Calculated properties

A neutral Ga vacancy (V_Ga) in GaHf3N (Cmcm) (30-atom supercell) was studied in HSE06, where its D(E) averaged from about 0.4 eV below to about 0.4 eV above EF equals 0.427 states/eV per atom.
Within PBEsol, Se on the N site (Se_N) in δ′-niobium nitride (P6_3/mmc) (substitution level 1/18) is found to have a D(E) averaged from about 0.4 eV below to about 0.4 eV above EF of 0.241 states/eV per atom.
A neutral V-on-Nb antisite (site 2 of 2) in Nb2WVS8 (Pmm2) (24-atom cell) was studied in HLE17 (remark: doubtful: the cells may be in different spin or electronic states, so their differences needn't come from the stated change), where its D(E) averaged from about 0.4 eV below to about 0.4 eV above EF equals 0.229 states/eV per atom and its total magnetic moment per cell equals 5.812 μB.
Within LDA, Ta10W (C2/m) is found to have a D(E) averaged from about 0.4 eV below to about 0.4 eV above EF of 1.234 states/eV per atom.
A neutral Zr vacancy (V_Zr) in SnInZr (Cmcm) (36-atom supercell) was studied in HSE06, where its D(E) averaged from about 0.4 eV below to about 0.4 eV above EF equals 0.388 states/eV per atom.
Within r²SCAN, Pd on the Co site (Pd_Co) in CoLaSrH6 (F-43m) (substitution level 1/8) is found to have a D(E) averaged from about 0.4 eV below to about 0.4 eV above EF of 0.071 states/eV per atom, a spin polarisation near the Fermi level of 81.36 %, a total magnetic moment per cell of 13 μB and a largest atomic spin magnetic moment of 1.435 μB.
A neutral Zr vacancy (next to 6 Bi, 1 Hf and 3 Zr) in HfZr3Bi4 (Pmmn) (32-atom cell) was studied in HSE06, where its D(E) averaged from about 0.4 eV below to about 0.4 eV above EF equals 0.487 states/eV per atom.
Within v2-sregTM, RuNb3 (Pm-3n) is found to have a D(E) averaged from about 0.4 eV below to about 0.4 eV above EF of 0.757 states/eV per atom.
S on the Cl site (S_Cl) in TaFr2Cl6 (Fm-3m) (substitution level 1/24) was studied in PBEsol, where its D(E) averaged from about 0.4 eV below to about 0.4 eV above EF equals 0.699 states/eV per atom.
A neutral Al antisite on the Ir site (Al_Ir) (8-fold site) in Al4Ir5Ta (P4/mmm) (40-atom supercell) was studied in r²SCAN, where its D(E) averaged from about 0.4 eV below to about 0.4 eV above EF equals 0.224 states/eV per atom.
Within PBEsol, V substituting for Mo (site 1 of 2) in gamma'-MoC (P63/mmc) (1 in 16) is found to have a D(E) averaged from about 0.4 eV below to about 0.4 eV above EF of 0.460 states/eV per atom.
WV15 (Cmmm) was studied in r²SCAN, where its D(E) averaged from about 0.4 eV below to about 0.4 eV above EF equals 1.545 states/eV per atom.
Within PBEsol, a neutral Ni antisite on the Ta site (Ni_Ta) in Ni5Ta (F-43m) (24-atom supercell) is found to have a D(E) averaged from about 0.4 eV below to about 0.4 eV above EF of 1.263 states/eV per atom and a spin polarisation near the Fermi level of -2.66 %.
Within r²SCAN, Pd8Co (I4/mmm) is found to have a D(E) averaged from about 0.4 eV below to about 0.4 eV above EF of 0.995 states/eV per atom, a spin polarisation near the Fermi level of -35.25 % and a largest atomic spin magnetic moment of 2.322 μB.
Within PBEsol, Sr on the Ba site (Sr_Ba) in ZnPt3Ba2Si4 (C222) (substitution level 1/6) is found to have a D(E) averaged from about 0.4 eV below to about 0.4 eV above EF of 0.451 states/eV per atom.
Within PBEsol, neutral Ar at an interstitial site (Ar_i) in Ti8CN4 (R-3m) (26-atom supercell) is found to have a D(E) averaged from about 0.4 eV below to about 0.4 eV above EF of 0.532 states/eV per atom.
Zn substituting for Cu (next to 6 Cu and 6 Ni) in CoNiCu2 (P-6m2) (6.25% Zn) was studied in r²SCAN, where its D(E) averaged from about 0.4 eV below to about 0.4 eV above EF equals 0.699 states/eV per atom, its spin polarisation near the Fermi level equals -48.89 %, its total magnetic moment per cell equals 17.53 μB and its largest atomic spin magnetic moment equals 1.923 μB.
Within SOGGA, MnAcOTe2 (C2/m) (remark: not the ground state) is found to have a D(E) averaged from about 0.4 eV below to about 0.4 eV above EF of 0.350 states/eV per atom, a spin polarisation near the Fermi level of 34.59 % and a largest atomic spin magnetic moment of 3.958 μB.
tetragonal molybdenum digermanide was studied in HSE03, where its D(E) averaged from about 0.4 eV below to about 0.4 eV above EF equals 0.132 states/eV per atom.
Cu3AsS4 (P-43m) was studied in vdW-DF3-opt2, where its D(E) averaged from about 0.4 eV below to about 0.4 eV above EF equals 0.376 states/eV per atom.
Al6GaP3As4 (P-1) was studied in v2-sregTM, where its D(E) averaged from about 0.4 eV below to about 0.4 eV above EF equals 0.350 states/eV per atom.
A neutral N vacancy (V_N) (site 3 of 5) in TiHf5CN5 (Pm) (24-atom supercell) was studied in r²SCAN, where its D(E) averaged from about 0.4 eV below to about 0.4 eV above EF equals 0.298 states/eV per atom.
Mg on the Ti site (Mg_Ti) (site 1 of 2) in AlCrTi4C2 (P-6m2) (6.25% Mg-doped) was studied in HISS, where its D(E) averaged from about 0.4 eV below to about 0.4 eV above EF equals 0.306 states/eV per atom, its spin polarisation near the Fermi level equals 37.95 %, its total magnetic moment per cell equals 15.09 μB and its largest atomic spin magnetic moment equals 4.396 μB.
Within revTPSS, 1T-zirconium ditelluride (P-3m1) is found to have a D(E) averaged from about 0.4 eV below to about 0.4 eV above EF of 0.324 states/eV per atom.
Within r²SCAN, Hf on the Zr site (Hf_Zr) in Ga2Zr (Cmmm) (12.5% Hf-doped) (remark: doubtful: the k-mesh, or the interpolation on it, may be too coarse) is found to have a D(E) averaged from about 0.4 eV below to about 0.4 eV above EF of 0.326 states/eV per atom.
Within PBEsol, Hf on the Ta site (Hf_Ta) in Mo5Ta4 (I4/mmm) (substitution level 1/12) is found to have a D(E) averaged from about 0.4 eV below to about 0.4 eV above EF of 0.692 states/eV per atom.
Within BEEF-vdW, YCo2P2 (P-3m1) is found to have a D(E) averaged from about 0.4 eV below to about 0.4 eV above EF of 0.683 states/eV per atom.
Within r2SCAN+rVV10, a neutral Se antisite on the Mo site (Se_Mo) (site 2 of 3) in Mo3TaS3Se5 (P3m1) (36-atom supercell) is found to have a D(E) averaged from about 0.4 eV below to about 0.4 eV above EF of 0.293 states/eV per atom.
Within PBEsol, NbWSiC3 (Cm) is found to have a D(E) averaged from about 0.4 eV below to about 0.4 eV above EF of 0.412 states/eV per atom.
Within LDA, a neutral Nb antisite on the Ta site (Nb_Ta) in ordered Ta0.5Nb0.5Mo3 (P4/mmm) (32-atom supercell) is found to have a D(E) averaged from about 0.4 eV below to about 0.4 eV above EF of 0.539 states/eV per atom.
A neutral N vacancy (V_N) in AuNiSr2N (P4/mmm) (30-atom supercell) was studied in r2SCAN+SOC, where its D(E) averaged from about 0.4 eV below to about 0.4 eV above EF equals 0.530 states/eV per atom.
Sb on the As site (Sb_As) (site 2 of 2) in ordered La4As2.5P0.5 (I-4) (10% Sb-doped) was studied in TM, where its D(E) averaged from about 0.4 eV below to about 0.4 eV above EF equals 0.822 states/eV per atom.